Simulation summary

* RbMn2CuAs2 (P4/nmm): r²SCAN+rVV10 formation energy -0.4 eV per atom
* Eu₂AuAs (Fm3̄m, cubic): PBE volume 26 Å³ per atom